Crystal	Symmetry	Theory	Remark	Highest Γ-point phonon frequency [1/cm]
ordered SnS0.125Se0.375Te0.5	C2/m, No. 12	PET-MAD-S 1.6 (machine-learned potential)	without LO-TO splitting	130